Calculated properties

| formula | space group | case | theory | remark | result |
|---|---|---|---|---|---|
| Cr$_4$HfTa(110) surface | F-43m, cubic | terminated by half a plane of Cr, with HfTaCr$_2$ beneath | r²SCAN | - | γ$_{avg}$ 3.36 J/m^2; average tensile surface stress (τ$_{11}$ + τ$_{22}$)/2 3.0 N/m |
| baghdadite (Ca$_3$O$_9$Si$_2$Zr) | - | $\mathrm{Vac_{Ca}}$ defect, 4e site (0.36, 0.08, 0.39) | r2SCAN with HSE06 band edges | - | number of unpaired electrons in the +4 charge state 0.00; number of unpaired electrons in the +3 charge state 1; number of unpaired electrons in the +2 charge state 2; number of unpaired electrons in the +1 charge state 1; number of unpaired electrons in the 0 charge state 0.00; number of unpaired electrons in the -1 charge state 1 |
| C$_5$Ti$_8$(0001) surface | R-3m, rhombohedral | C-terminated, with 4 Ti beneath | r²SCAN | - | electron work function 4.86 eV |
| half-Heusler PtSnTi(111) surface | - | Sn-terminated, with Pt beneath, from the bulk band edges | r²SCAN | - | E$_{vac}$ − E$_{VBM}$ 4.48 eV |
| CsNaTiO3 | Cmcm | Cs vacancy, in the growth that favours it most | r2SCAN with HSE06 band edges | further charges may be stable | E$_f$(q = 0, E$_F$ = E$_{VBM}$) 2.08 eV; E$_f$(q = -1, E$_F$ = E$_{VBM}$) 2.94 eV |
| Ag$_2$Ca(011) surface | Imma, orthorhombic | Ag-terminated, with CaAg beneath | r²SCAN | - | E$_{surf}$ 0.76 J/m^2 |
| 3C-silicon carbide | - | $\mathrm{O_{C}}$–$\mathrm{H_{i}}$ center | HSE | - | E(+3/+1) - E$_{VBM}$ 0.43 eV; E$_{CBM}$ - E(+3/+1) 1.79 eV |
| Bi$_2$OS$_2$(100) surface | Cmc2$_1$, orthorhombic | Bi$_2$OS$_2$-terminated, with Bi$_2$OS$_2$ beneath, from the bulk band edges | HSE | - | E$_{vac}$ − E$_{VBM}$ 5.21 eV |